When neutral Pd_Pt (site 4 of 5) in Pt12Pd3Ga in P4/mmm, #123 (32 atoms/cell) is calculated with optB88-vdW, the DOS near E_F (about ±0.4 eV) is 1.269 states/eV per atom.
We ran r2SCAN on Zn substituting for Co in Mn3CoSi4 in R3 (1 in 4) and found that its DOS near E_F (about ±0.4 eV) is 0.461 states/eV per atom, its spin polarization P close to the Fermi level is -42.93 %, its total spin magnetic moment of the cell is 22 μB and its largest local spin magnetic moment μ_spin is 2.338 μB.